{"compound": "In6Ga2TeSe7", "space_group": "Cm", "method": "HSE06+D3", "computed energy band gap [eV]": 1.25}
{"compound": "La3Ta2N6", "space_group": "I4/mmm", "system": "(101) surface, 11.9 Å film", "method": "r2SCAN+SOC", "computed energy band gap [eV]": 0.00}
{"compound": "wolframite-type ScTaO4", "system": "(110) surface, t_film = 11.0 Å", "method": "HSE03", "computed energy band gap [eV]": 4.65}
{"compound": "kesterite-type Cu2ZnGeTe4", "method": "DFT-HSE06", "computed energy band gap [eV]": 0.56}
{"compound": "TaRu", "space_group": "Cmmm", "method": "HSEsol", "computed energy band gap [eV]": 0.00}
{"compound": "PtInF6", "space_group": "C2/m", "system": "2D sheet, 1-layer slab", "method": "r2SCAN+D3(BJ)", "computed energy band gap [eV]": 0.00}
{"compound": "beta-Sr2SiO4", "method": "sX-LDA", "computed energy band gap [eV]": 5.98}
{"compound": "Zr3Ti5Cd4Au4", "space_group": "Pm", "method": "DFT-PBEsol", "computed energy band gap [eV]": 0.00}
{"compound": "WMoIrAg", "space_group": "Pmma", "system": "(100) surface, 8.9 Å film", "method": "DFT-HSE06", "computed energy band gap [eV]": 0.00}
{"compound": "ZnInNO", "space_group": "Pmc2_1", "system": "(010) surface, t_film = 5.8 Å", "method": "TM", "remark": "doubtful: the cells may differ in a second way, such as a distortion that only some of them made, so their differences needn't come from the stated change", "computed energy band gap [eV]": 0.73}
{"compound": "CaPdNiP2", "system": "(100) slab, about 8 Å thick, with strontium in place of the outermost calcium", "method": "DFT-HSE06", "computed energy band gap [eV]": 0.00}
{"compound": "LaYNiCu", "space_group": "Amm2", "system": "(010) surface, 3.8 Å film", "method": "DFT-HSE06", "computed energy band gap [eV]": 0.00}
{"compound": "Hf3Se4Te2", "space_group": "C2/m", "system": "2D sheet, 2-layer", "method": "HSE06+D3", "computed energy band gap [eV]": 0.56}
{"compound": "Rh2Pd", "space_group": "P-3m1", "system": "(0001) surface, t_film = 13.2 Å", "method": "HISS+SOC", "computed energy band gap [eV]": 0.00}
{"compound": "Zr3NiCu2Al3", "space_group": "P-62m", "method": "DFT (LDA)", "computed energy band gap [eV]": 0.00}
{"compound": "Ti4Ni2P3", "space_group": "Amm2", "system": "(010) surface, t_film = 10.7 Å", "method": "PBEsol+DMFT", "computed energy band gap [eV]": 0.00}